Simulation summary

Formula; Space group; Case; Functional; Remark; Result
trigonal Cs2MnNiI6; P-3m1, trigonal; -; B3LYP; -; net magnetic moment μ 0.30 μB per atom
monoclinic ordered Mg0.5Zn0.5O; Cm, monoclinic; uniaxial [010] strain of -2.4%; PBEsol; -; electron effective mass m* 0.26 m₀
rhombohedral ordered PbHf0.5Ti0.5O3; R3m, rhombohedral; -; PBE; doubtful: it includes the strain energy of another functional's geometry; heat of formation -2.47 eV per atom
monoclinic Pd3In2Bi2; C2/m, monoclinic; -; SevenNet-0 (machine-learned potential); -; cell volume per atom 22.6 Å3/atom